DFT results

Q: What does rev-vdW-DF2 give for gaseous In2I6 (from the crystal with space group P21/c, 2 formula units per primitive cell, hypothetical packing copied from the Ga analogue)?
A: The molecular dipole moment is 0.55 D, the lowest harmonic vibrational wavenumber is 7 cm^-1 and the mean In-I bond length is 2.781 angstrom.

Q: What does ωB97M-V without VV10//ωB97X-D3(BJ) give for gaseous COBr (name: bromooxocarbon)?
A: The molecular dipole moment is 0.39 D.

Task: estimate the scalar-relativistic r2SCAN result for a single gas-phase pair of neutral Li and Cs atoms (lowest electronic state located, positive if the negative end points away from Cs).
Answer: dipole moment at R = 1.4 Å 4.57 D, dipole moment at R = 1.5 Å 4.86 D, dipole moment at R = 1.6 Å 5.08 D, dipole moment at R = 1.8 Å 5.35 D, dipole moment at R = 2 Å 5.45 D and dipole moment at R = 2.2 Å 4.09 D

Task: estimate the scalar-relativistic r2SCAN result for a single gas-phase pair of neutral H and Ru atoms (lowest electronic state located, positive if the negative end points away from Ru).
Answer: dipole moment at R = 0.05 Å 0.30 D, dipole moment at R = 0.07 Å 0.27 D, dipole moment at R = 0.1 Å 0.27 D, dipole moment at R = 0.125 Å 0.30 D, dipole moment at R = 0.15 Å 0.32 D and dipole moment at R = 0.2 Å 0.34 D

Q: What does ωB97M-V without VV10//ωB97X-D3(BJ) give for gaseous GeOBr2 (name: dibromooxogermanium)?
A: The molecular dipole moment is 3.23 D.

Q: What does scalar-relativistic r2SCAN give for a single gas-phase pair of neutral Mn and I atoms (lowest electronic state located, positive if the negative end points away from I)?
A: The dipole moment at R = 1.3 Å is -0.47 D, the dipole moment at R = 1.4 Å is -1.47 D, the dipole moment at R = 1.5 Å is -1.83 D, the dipole moment at R = 1.6 Å is -2.05 D, the dipole moment at R = 1.8 Å is -2.33 D and the dipole moment at R = 2 Å is -2.39 D.

Task: estimate the PBE0-D3(BJ) result for gaseous MgCl(NH2).
Answer: dipole moment μ 2.17 D, highest occupied molecular orbital eigenvalue, ε_HOMO -6.71 eV, calculated HOMO-LUMO separation 5.36 eV, E_ZPVE 66.0 kJ mol⁻¹, entropy at 298 K and standard pressure 289 J/(mol K) and harmonic frequency of the strongest IR band 760 cm^-1

Task: estimate the scalar-relativistic r2SCAN result for a single gas-phase pair of neutral Ga and Sb atoms (lowest electronic state located, positive if the negative end points away from Sb).
Answer: dipole moment at R = 2.2 Å -0.79 D and dipole moment at R = 2.4 Å -1.22 D